We ran DFT (LDA) on InGaO3 [Cm] and found that its calculated bandgap is 0.95 eV. In experiments on InGaO3 (β-Ga2O3 type, C2/m), the band gap is 3.3 eV (approximate).
We ran DFT-PBEsol on cubic BaO$_3$Ti (-3.6% uniaxial strain along [110]) and found that its calculated bandgap is 1.64 eV. Measurements on unstrained BaO3Ti (Pm-3m) find a band gap of 3.41 eV (thermal gap from high-temperature equilibrium conductivity (above 600 C), conductivity minimum vs PO2).
We ran HSE06+D3(BJ) on As$_4$Ba$_8$H$_2$O [I4/mmm] (+1% uniaxial strain along [001]) and found that its calculated bandgap is 1.21 eV.
We ran GW (G0W0 from PBE) on Ca$_2$HN [P$\bar{3}$m1] (+4.5% shear strain between [11-20] and [1-100]) and found that its calculated bandgap is 2.37 eV.
When intermetallic Ag$_3$Cu$_3$Sn$_2$ [Pm] (-3% biaxial strain in the (001) plane) is calculated with DFT-PBE, the calculated bandgap is 0.00 eV.
When In5GaN6 [P3m1] (-1% uniaxial strain along [0001]) is calculated with DFT-PBE, the calculated bandgap is 0.00 eV.
We ran DFT (r2SCAN) on a sheet of HfZrS3Se and found that its calculated bandgap is 0.99 eV.
When the zinc indium scandium oxide Zn$_3$InScO$_6$ [R3m] is calculated with r2SCAN+D3(BJ), the calculated bandgap is 1.86 eV.
We ran DFT (r2SCAN) on SSe$_3$TaW [P3m1] (-2% uniaxial strain along [11-20]) and found that its calculated bandgap is 0.00 eV.
We ran PBE0 on the potassium gold phosphide K$_2$AuP [Cmcm] and found that its calculated bandgap is 2.18 eV.
When Rh3Cu4Al5 [Cmm2] is calculated with DFT-PBE, the calculated bandgap is 0.00 eV.
We ran DFT (r2SCAN) on the manganese antimonide Mn$_2$Sb [P4/nmm] (no spin) and found that its calculated bandgap is 0.00 eV.